Simulation summary

(111) cleavage with H occupying interstitial sites on the fracture plane in Al (#225) (H areal density 3.63 nm⁻², i.e. 1 per 4 in-plane primitive cells, uncharged cell, interlayer spacing 2.30 Å at the cut) was studied in PBEsol on rescaled r2SCAN geometries, where its change in relaxed work of separation per H atom (bulk-to-surface segregation energy, negative if embrittling) equals -0.52 eV and its relative change in relaxed cleavage energy compared with the pristine crystal equals -15.4 %.